DFT results

Ac1 Gd1 Lu1 N1 O3 in Pnma, #62 by r²SCAN => E_form -3.11 eV per atom
Ba3Pd7B2 in R-3m by r²SCAN => E_form -0.54 eV per atom
CsCuWTe4 in I-4 by r2SCAN+rVV10 => E_form -0.36 eV per atom
Ti15Ga5Sn4 in Cmcm by r²SCAN => E_form -0.44 eV per atom
Co4 Ga2 Sc9 Si1 in P4/mmm, #123 by r²SCAN => E_form -0.42 eV per atom
Ca1 Mg3 Te4 in R3̄m, #166 by r²SCAN => E_form -1.22 eV per atom
Bi1 O5 Tc1 in P1̄, #2 by r2SCAN+rVV10 => E_form -1.45 eV per atom
Al1 C1 K1 S6 Si3 in R3m, #160 by r2SCAN+rVV10 => E_form -0.84 eV per atom
Ag4O2N2S in Pc, no spin by r2SCANh => E_form -0.04 eV per atom
Ga23 Mg1 Ru8 in Cm, #8 by r²SCAN => E_form -0.38 eV per atom
Ba2 Hf1 O5 Zn1 in Imma, #74 by r²SCAN => E_form -3.00 eV per atom
B2 Cd2 Co1 Rh4 Si1 in P4/mbm, #127 by r²SCAN => E_form -0.42 eV per atom
Ba1 Hf1 O6 Ta1 Tl1 in F4̄3m, #216 by HSEsol => E_form -2.95 eV per atom
K1 Li2 P1 in Pmmn, #59 by r²SCAN => E_form -0.66 eV per atom
O7 Sn1 Ti1 W1 in P2₁/c, #14 by r2SCAN+rVV10 => E_form -2.48 eV per atom
Cu1 Ge2 N3 in Cmc2₁, #36 by r²SCAN => E_form -0.02 eV per atom
O2 Te1 Y2 in Pnma, #62 by r²SCAN => E_form -3.07 eV per atom
F7 Li1 Mo1 in P2₁3, #198 by r2SCAN+U+rVV10 => E_form -2.67 eV per atom
Bi1 Ge1 I1 Se2 in C2/m, #12 by r2SCAN+D4 => E_form -0.33 eV per atom
P1 S4 Sc5 in Immm, #71 by r²SCAN => E_form -2.06 eV per atom
Nb2 P1 Se2 in P2₁/m, #11 by r²SCAN => E_form -0.93 eV per atom
Br2 S2 Ta1 in Fddd, #70 by r²SCAN => E_form -0.94 eV per atom
Cu1 Ge1 O5 Si1 in P2₁/c, #14 by r2SCAN+U+rVV10 => E_form -2.02 eV per atom
ordered LaAs₀.₅P₀.₅ in R3̄m, #166 by r2SCAN+rVV10 => E_form -1.82 eV per atom
Hf6Sn2C5 in R-3m by r2SCAN+rVV10 => E_form -0.93 eV per atom
K2Cu2PtS4 in C2/m by r²SCAN => E_form -0.71 eV per atom
O4 Ti2 V1 in Imma, #74 by r²SCAN => E_form -2.84 eV per atom
Ba1 Ga1 Lu1 O2 S2 in Pnma, #62 by r2SCAN+rVV10 => E_form -2.46 eV per atom
Ge1 Mg2 Se3 in P3̄m1, #164 by r²SCAN => E_form -0.99 eV per atom
Li2 S4 Sn1 Zn1 in C2/m, #12 by r2SCAN+rVV10 => E_form -1.00 eV per atom
Ge2 Ir2 Li1 Sn2 in Cmce, #64 by r²SCAN => E_form -0.25 eV per atom
Ba5 O2 Sb2 in Pbam, #55 by r²SCAN => E_form -2.00 eV per atom